First-principles data

According to ωB97M-V/SMD//B3LYP-D4, the aqueous cleavage of the Ge-Ge bond of GeH2(GeH3)-GeH3 (a cluster model of germanium) by HF with H3O⁺ (3 further explicit waters, etchant at 1 mol/L, its parts already together, direct path with no adduct) (remark: this method missed its lab check; ωB97M-V's barriers for Ge and SiGe are far above those from measured etch rates) has a gas-phase electronic energy component of the Gibbs free energy of activation at 25 °C of 206.6 kJ/mol, a continuum solvation term of the activation Gibbs energy ΔG‡ at 25 °C of -84.2 kJ/mol, a vibrational zero-point term in the activation Gibbs energy at T = 25 °C of 0.9 kJ/mol, a thermal correction to ΔH‡ at 25 °C (ZPE not included) of 1.6 kJ/mol and a −TΔS contribution to ΔG‡ at 25 °C of 50.8 kJ/mol.